Q: What does DFT-HSE06 give for the strontium hafnium titanium oxide Sr<sub>4</sub>HfTi<sub>3</sub>O<sub>12</sub> [#107]?
A: The magnetic moment is 0.0 μB per atom.